[HSE06] an O vacancy near the interface of nitrided SiO2 on the polar faces of 4H-SiC, 3.9 Å into the amorphous SiO2 from interface 1, the Si face, (0001), of 4H-SiC against nitrided SiO2, at a site bonded to 2 Si (remark: one site in one model; this method missed its lab check): effective correlation energy U_eff at charge state 0 = 3.46 eV
[HSE06 (relaxed in HSE06)] interstitial O in amorphous In-Ga-Zn oxide (In:Ga:Zn = 1:1:2), at a site where it rests at charge 0 as a peroxide ion, with O bonded to Ga at 1.94 Å, Zn at 1.98 Å, Zn at 2.24 Å, and O bonded to Zn at 2.09 Å, Zn at 2.22 Å (remark: a learned potential made the glass; not checked against measurements, and a related check on crystals missed; one site in one model): effective electron correlation energy (U) = -0.52 eV
[r²SCAN] interstitial H near the interface of Si3N4 on Si(001), 0.3 Å into the Si from interface 2, bonded to 1 N at charge +1, bonded to 1 N at charge -1 (remark: one site in one model; the H stays a proton, with its electrons on the stack's own atoms; the same calculation in HSE06 missed its lab check): effective correlation energy U_eff at charge state 0 = 0.41 eV
[TASK] N-vacancy defect near the interface between Si2N2O and Si(001), 0.4 Å into Si from interface 2, 3-fold Si-coordinated site (remark: one site in one model; the carrier is trapped on other atoms nearby; the same calculation in HSE06 missed its lab check): effective correlation energy U_eff at charge state +1 = 2.04 eV
[DD-PBE0] N on O's site in amorphous InGaZnO4, at an O site originally bonded to Ga at 1.88 Å, Zn at 2.06 Å, Ga at 2.15 Å, In at 2.18 Å (remark: a learned potential made the glass; not checked against measurements, and a related check on crystals missed; a single hole may be bound too weakly; one site in one model; may include the glass's own relaxation; includes a lasting rearrangement of the glass): effective electron correlation energy (U) = 0.06 eV
[HISS] O vacancy near the interface of SiO2-on-Si(001) (structure model 2), a-SiO2 side, 5.2 Å from interface 1, site with 2 Si nearest neighbors (remark: one site in one model; the same calculation in HSE06 missed its lab check): effective correlation energy U_eff at charge state +1 = -2.10 eV
[r²SCAN] H_i near the a-Al2O3/a-InGaZnO4 interface, host a-Al2O3, depth from interface 2: 5.2 Å, bonded neighbors: 1 O at q = +1, 3 Al at q = -1 (remark: one site in one model; its depth differs with its charge; the same calculation in HSE06 missed its lab check): effective correlation energy U_eff at charge state 0 = -3.11 eV
[r²SCAN] O-vacancy defect near the interface of an amorphous Al2O3 film on amorphous SiO2, a-SiO2 side, 3.0 Å from interface 2, site with 2 Si nearest neighbors (remark: one site in one model; not converged with the cell's size; the same calculation in HSE06 missed its lab check): effective correlation energy U_eff at charge state +1 = -0.21 eV
[DD-PBE0] O-O dimer formed by self-trapped holes (peroxide, defect charge +2) in an amorphous oxide with cation ratio In:Ga:Zn = 1:2:1, in the few-Å vicinity of a VBM O atom, initially threefold coordinated by Zn (1.89, 1.92, 1.94 Å) (remark: a learned potential made the glass; not checked against measurements, and a related check on crystals missed; a single hole may be bound too weakly; one site in one model; includes a lasting rearrangement of the glass): effective electron correlation energy (U) = -1.29 eV
[HSE06 (relaxed in HSE06)] interstitial O2 in amorphous In-Zn-O (In:Zn = 2:1), at a site beside a void where it rests at charge 0 as a triplet O2 molecule, with O bonded to no metal, and O bonded to Zn at 2.27 Å, Zn at 2.45 Å (remark: a learned potential made the glass; not checked against measurements, and a related check on crystals missed; one site in one model): effective electron correlation energy (U) = 0.03 eV
[r²SCAN] an O vacancy near the interface of amorphous Hf0.5Zr0.5O2 on amorphous SiO2, 5.6 Å into the amorphous Hf0.5Zr0.5O2 from interface 1, at a site bonded to 3 Zr (remark: one site in one model; not converged with the cell's size; the same calculation in HSE06 missed its lab check): effective correlation energy U_eff at charge state 0 = 0.14 eV, effective correlation energy U_eff at charge state -1 = 0.22 eV
[HSE06] H_i near the SiO2/Si-strained Si0.75Ge0.25(001) interface, host a-SiO2, depth from interface 1: 5.4 Å, bonded neighbors: 1 O at q = +1, 1 Si at q = -1 (remark: one site in one model; its depth differs with its charge; this method missed its lab check): effective correlation energy U_eff at charge state 0 = -0.61 eV
[HISS] V_O near the a-HfO2/1L-WSe2 interface, a-HfO2 side, 2.0 Å from interface 2, site with 3 Hf nearest neighbors (remark: one site in one model; the defect moves or rebonds away from this site; a lower structure may be missing; the same calculation in HSE06 missed its lab check): effective correlation energy U_eff at charge state +1 = -2.17 eV
[HSE06 (relaxed in HSE06)] O-O dimer formed by self-trapped holes (peroxide, defect charge +2) in an amorphous oxide with cation ratio In:Ga:Zn = 2:3:1, on atoms within a few Å of an O site at the top of the valence band, originally bonded to Ga at 1.89 Å, Zn at 2.12 Å, In at 2.24 Å, In at 2.33 Å (remark: a learned potential made the glass; not checked against measurements, and a related check on crystals missed; one site in one model): effective electron correlation energy (U) = -0.39 eV
[HISS] O-vacancy defect near the interface of an amorphous HfO2 film on amorphous In3GaZn2O8, mixed Ga/In/Zn coordination (1/2/1), 6.4 Å inside a-In3GaZn2O8 from interface 1 (remark: one site in one model; not converged with the cell's size; a lower structure may be missing; the same calculation in HSE06 missed its lab check): effective correlation energy U_eff at charge state +1 = -2.17 eV
[HISS] O-vacancy defect near the interface of an amorphous Al2O3 film on amorphous In3GaZn2O8, mixed Ga/In/Zn coordination (1/2/1), 1.4 Å inside a-In3GaZn2O8 from interface 2 (remark: one site in one model; not converged with the cell's size; a lower structure may be missing; the same calculation in HSE06 missed its lab check): effective correlation energy U_eff at charge state +1 = -0.84 eV